Simulation summary

Q: What does HSE06 give for Cs2MnF2Cl4 (I4/mmm)?
A: The theoretical band gap Eg is 2.13 eV.

Q: What does r2SCAN0 give for PbSnS2 (R-3m, #166) (+0.5% biaxial strain in the (0001) plane) (remark: doubtful)?
A: The theoretical band gap Eg is 0.79 eV.
Experimentally, unstrained PbSnS2 (Pnma) has an optical gap of 1.05 eV.

Q: What does PBEsol+D3 give for Ca2AuSb (Fm-3m, #225) (remark: doubtful: the gap is so narrow that the bands may be crossed or inverted)?
A: The theoretical band gap Eg is 0.12 eV.

Q: What does PBEsol+DMFT give for MnGe2I6 (C2/m, #12) (on the lattice of MgGe2I6)?
A: The theoretical band gap Eg is 2.73 eV.

Q: What does DD-r2SCANH+SOC give for FrCs4HBr4 (I4/m, #87) (+3% uniaxial strain along [100])?
A: The theoretical band gap Eg is 5.50 eV.

Q: What does HSE06 give for chalcopyrite zinc tin arsenide (+0.5% biaxial strain in the (001) plane)?
A: The theoretical band gap Eg is 0.61 eV.
Measurements on unstrained ZnSnAs2 (I-42d) find a band gap of 0.7 eV.

Task: estimate the TPSSh result for Ba2RuH6 (Fm-3m).
Answer: theoretical band gap Eg 2.88 eV

Q: What does r2SCAN give for Ga2Ge2O7 (C2/m, #12)?
A: The theoretical band gap Eg is 3.32 eV.

Task: estimate the LDA result for Pb2Ge2STe3 (R3m).
Answer: theoretical band gap Eg 0.44 eV

Task: estimate the r2SCAN+D3(BJ)-ATM result for Bi2SO6 (Ccce).
Answer: theoretical band gap Eg 2.97 eV

Q: What does WC give for CGe9Si2 (P3m1, #156)?
A: The theoretical band gap Eg is 0.00 eV.

Task: estimate the r2SCAN+SOC result for BaLaN4 (C2, #5).
Answer: theoretical band gap Eg 0.00 eV

Task: estimate the mBEEF result for Cd2Y (Fd-3m) (on the lattice of Mg2Y).
Answer: theoretical band gap Eg 0.00 eV

Q: What does HSE06 give for Nb3MoRu2 (Cmmm) (+0.75% biaxial strain in the (001) plane)?
A: The theoretical band gap Eg is 0.00 eV.

Q: What does vdW-DF-cx give for La2AgCuSi2 (P-6m2, #187)?
A: The theoretical band gap Eg is 0.00 eV.

Q: What does HISS give for Hf2TiFe6Sn3 (Immm)?
A: The theoretical band gap Eg is 2.18 eV.

Q: What does GW (G₀W₀@r2SCAN) give for Y2Se3 (yttrium(III) selenide) (C2/c, #15)?
A: The theoretical band gap Eg is 2.48 eV.

Q: What does HSE06 give for CaGaAlSe2S2 (P2_1, #4)?
A: The theoretical band gap Eg is 2.33 eV.

Task: estimate the PBEsol+DMFT result for Zr3PtRh2Zn3 (P-62m).
Answer: theoretical band gap Eg 0.00 eV

Q: What does HSE06 give for Ti5Cr (Cmmm, #65)?
A: The theoretical band gap Eg is 0.00 eV.

Task: estimate the PBEsol result for Pt4AgTi5 (Pmmm, #47).
Answer: theoretical band gap Eg 0.00 eV

Q: What does MS1 give for GaInNAs (Pmn2_1, #31) (-2% biaxial strain in the (001) plane)?
A: The theoretical band gap Eg is 0.00 eV.

Q: What does r2SCAN+D3(BJ) give for In3AlP3As (Cm) (on the lattice of In3AlP3Sb)?
A: The theoretical band gap Eg is 0.97 eV.

Q: What does optB86b-vdW give for NiGaO3 (P6_3/mmc, #194)?
A: The theoretical band gap Eg is 0.00 eV.